DFT results

IrCoLa [Imma]
functional: DFT (LDA)
DOS within ~0.4 eV of EF: 1.238 states/eV per atom

Cu13Pd3 [Amm2]
functional: r²SCAN+rVV10
DOS within ~0.4 eV of EF: 0.290 states/eV per atom

Ca2MgAu4Ga3 [P-4m2]
functional: HSE03
DOS within ~0.4 eV of EF: 0.389 states/eV per atom

Ag2Sn2SiGeSe8 [C2]
functional: HSE12
DOS within ~0.4 eV of EF: 0.349 states/eV per atom

Nb2Ta8C7S [Cm], closely spaced impurity pair
functional: DFT-PBEsol
DOS within ~0.4 eV of EF: 0.353 states/eV per atom
energy of the pair relative to the two isolated defects: -0.550 eV

Ga3La [C2/m], Sn atom occupying a Ga lattice site (site 3 of 3), sublattice concentration 1/24
functional: DFT-r2SCAN
DOS within ~0.4 eV of EF: 0.296 states/eV per atom

WNbSi3C5 [P3m1], N atom occupying a C lattice site (site 4 of 5), sublattice concentration 1/20
functional: DFT-HSE06
DOS within ~0.4 eV of EF: 0.232 states/eV per atom

ScRh3Si7 [R-3c], Zn substituting for Si (9-fold site), 1 in 28
functional: DFT-HSE06
DOS within ~0.4 eV of EF: 0.109 states/eV per atom

CoFeCuGe2 [P2/c], Au atom occupying a Cu lattice site, sublattice concentration 1/6
functional: DFT (LDA)
DOS within ~0.4 eV of EF: 0.699 states/eV per atom

YCu2Zn3 [P6/mmm]
functional: mBEEF
DOS within ~0.4 eV of EF: 0.437 states/eV per atom

potassium hexaboride [Pm-3m]
functional: DFT-r2SCAN
DOS within ~0.4 eV of EF: 0.231 states/eV per atom

La6YS8 [I4/mmm], neutral La vacancy, 30-atom cell
functional: DFT-PBEsol
remark: doubtful
DOS within ~0.4 eV of EF: 0.381 states/eV per atom

Al3Ti8 [C2/m], neutral missing Al atom (next to 12 Ti), 33 atoms/cell
functional: DFT-r2SCAN
DOS within ~0.4 eV of EF: 1.048 states/eV per atom

Au4La3Sr [P4/mmm], neutral missing La atom (site 1 of 3), 32 atoms/cell
functional: HISS
DOS within ~0.4 eV of EF: 0.630 states/eV per atom

Sr2MnPt3Si4 [P-4m2]
functional: TM
DOS within ~0.4 eV of EF: 0.504 states/eV per atom
spin polarization near EF: -1.56 %
maximum atom-resolved spin moment: 3.100 Bohr magnetons

Fe6CoNi3 [P4mm], Pt substituting for Ni (site 3 of 3), 16.7% Pt
functional: DFT-r2SCAN
DOS within ~0.4 eV of EF: 0.740 states/eV per atom
spin polarization near EF: -62.84 %
net μ_spin per cell: 41.45 Bohr magnetons
maximum atom-resolved spin moment: 3.022 Bohr magnetons